DFT results

When an F atom (bonded to 2 Zn of the surface; one of 3 alike) of reacted NF3 (split into NO (with O from the slab, with no bond to the surface) and 3 × F (on Zn)) on fluorinated hexagonal (wurtzite) ZnO(10-10) with a surface F density of 11.9 nm⁻² (adsorbate coverage of 0.75 per nm²) is calculated with HSE06 ΔSCF on r2SCAN+rVV10 geometries (remark: its lab check passed, but had no case like this; the surface is metastable, as it has a lower form; other products may be lower), the F 1s core ionization energy (relative to the vacuum level of the surface with no adsorbate, calibrated using one experimental peak) is 691.49 eV.
We ran PBEsol ΔSCF on r2SCAN+rVV10 geometries on an F atom (in a molecule with no bond to the surface; bonded to C; F-C 1.31 Å; one of 4 alike) of intact adsorbed hexafluorobutadiene on amorphous Al2O3 with 7.2 OH per nm² (coverage 0.90 per nm²) (remark: its lab check passed, but had no case like this; one small patch, and a learned potential made the glass; the surface is metastable, as it has a lower form) and found that its F 1s core ionization energy (relative to the vacuum level of the surface with no adsorbate, calibrated using one experimental peak) is 693.34 eV.
When an added F atom (bonded to 1 H at 1.02 Å; 0.9 Å into the amorphous SiO2 from the interface) at an S vacancy with added 2 F (charge 0; 0.8 Å into the monolayer MoS2 from the interface) in a stack of a-SiO2 on monolayer MoS2 is calculated with HSE06 ΔSCF on HSE06+D3(BJ) geometries (remark: atoms' shifts narrowly missed their lab check; one small model of the interface), the F 1s binding energy referenced to the valence band maximum of monolayer MoS2, single-line calibrated is 681.69 eV.
When an added F atom (bonded to 2 Hf at 2.08 to 2.13 Å with an angle of 105°; 1.4 Å into the amorphous HfO2 from the interface) at an O dangling bond (backed by two Hf) with F in place of the O (charge 0; 1.4 Å into the amorphous HfO2 from the interface) in a stack of a-HfO2 on monolayer WSe2 is calculated with PBEsol ΔSCF on HSE06+D3(BJ) geometries (remark: atoms' shifts narrowly missed their lab check; one small model of the interface), the F 1s binding energy referenced to the valence band maximum of monolayer WSe2, single-line calibrated is 685.04 eV.